Crystal & Symmetry & System & Functional & Result \\
\hline
zirconium silicate & P$\bar{4}$m2 & pressurized to 5 GPa & PBE0@PBE & calculated minimum direct band gap 4.726 eV \\
tin monoselenide & - & two-dimensional structure, isotropic in-plane strain of +2% & PW91 & electron band mass 0.18 m_0 \\